{"compound": "Ta5Nb2Co6", "space_group": "R-3m, no. 166", "method": "MACE-MPA-0 (machine-learned potential)", "bulk modulus [GPa]": 236}
{"compound": "SrCaNb2O6", "space_group": "I-42m", "system": "(100) surface, 8.4 Å film", "method": "DFT-r2SCAN", "mean distance to the nearest neighbour [Å]": 2.066, "distance between the film's outermost nuclei [Å]": 7.416, "shortest distance between two atoms [Å]": 1.878}
{"compound": "Y4FeGa12", "space_group": "Im-3m", "system": "neutral Ga vacancy (5-fold site), 34-atom cell", "method": "DFT-r2SCAN", "remark": "doubtful", "net spin moment of the cell [μB]": 4.661}
{"compound": "SrPd3P", "space_group": "Pm, no. 6", "system": "carbon substituting for phosphorus, 1 out of 6", "method": "HSE03", "density of states within about 0.4 eV of the Fermi level [states/eV per atom]": 0.319}